{"compound": "amorphous Si3N4 with 4.3 NH2 and 4.3 NH per nm²", "system": "reaction N-H* + Hf(NMe2)4 → N-Hf(NMe2)3* + HNMe2 (Hf(NMe2)4 = tetrakis(dimethylamido)hafnium) at a full inhibitor layer of HCOOH (bound by HCOOH + NH2* → CHO2* + NH3; 4.3 per nm²), less one molecule per cell,, 1.16 nm² cell", "method": "optB88-vdW//r2SCAN+rVV10", "remark": "not checked against measurements; its edge-sharing tetrahedra may be unusually reactive; one patch of a glass that a learned potential made; other bonds change too; the separated products may be too high; the slab has a lower form", "reaction energy between isolated reactants and isolated products [eV]": -1.86}
{"compound": "gaseous TiCl2(OH)2", "system": "name: dichlorodihydroxotitanium", "method": "binary-encounter-Bethe (BEB) theory on Hartree-Fock orbitals with an ωB97M-V threshold", "remark": "not checked against measurements; Hartree-Fock's electronic state may differ from DFT's", "electron collisional ionisation rate coefficient in a Maxwellian plasma with kT_e = 2 eV [m³/s]": 1.4e-16, "electron collisional ionisation rate coefficient in a Maxwellian plasma with kT_e = 3 eV [m³/s]": 1.6e-15, "electron collisional ionisation rate coefficient in a Maxwellian plasma with kT_e = 5 eV [m³/s]": 1.3e-14, "electron collisional ionisation rate coefficient in a Maxwellian plasma with kT_e = 10 eV [m³/s]": 7.6e-14}